First-principles data

formula; case; method; remark; log10 kb (s⁻¹ per site, unit coverages) at 300 °C
dissociation of adsorbed Si3H8 into SiH3SiH2SiH2* and H* on Si-terminated Mo3Si(110); -; harmonic transition-state theory on rev-vdW-DF2; "this method missed its lab check on barriers; an adsorbate has partly split; it probably has a faster way to split"; 11.5
the reaction Mo(NH3)F* → MoF* + NH3* on Mo/N-terminated β-Mo2N(001); -; harmonic transition-state theory on r²SCAN+rVV10//rev-vdW-DF2; "the same calculation in rev-vdW-DF2 missed its lab check on barriers; the program warned about an electronic state"; 6.9
conversion of H2O* + O* to 2 OH* on the Si-terminated TaSi2(10-12) slab; -; harmonic transition-state theory on rev-vdW-DF2; this method missed its lab check on barriers; 9.7
surface reaction AlH(CH3)2Cl* + TiCl3* → Ti(CH3)Cl3* + AlH(CH3)Cl* on the Al-terminated γ-TiAl(110) surface; -; harmonic transition-state theory on optB88-vdW//rev-vdW-DF2; the same calculation in rev-vdW-DF2 missed its lab check on barriers; 3.6
the reaction CO* → C* + O* on Si-terminated NbSi2(10-12); -; harmonic transition-state theory on RPBE//rev-vdW-DF2; the surface itself rearranges; -4.1
reaction Si2H6* + Cl* → SiH3SiH2* + HCl* on Ru/Si-terminated CsCl-type RuSi(110); -; harmonic transition-state theory on RPBE//rev-vdW-DF2; a bond is so stretched that an adsorbate may be little more than its pieces; 12.2
the reaction Si3H8* → SiH3SiH2* + SiH3* on Ni/Si-terminated NiSi(010) (axes b < a < c); -; harmonic transition-state theory on r²SCAN+rVV10//rev-vdW-DF2; "the same calculation in rev-vdW-DF2 missed its lab check on barriers; an adsorbate has partly split; a pose with a barely broken bond is lower"; 0.3
reaction IrF2* + H* → IrF* + HF* on Ir(211) precovered with 3.7 N per nm²; 1.09 nm² of surface per periodic cell; harmonic transition-state theory on r²SCAN+rVV10//rev-vdW-DF2; the same calculation in rev-vdW-DF2 missed its lab check on clean surfaces' barriers; 8.3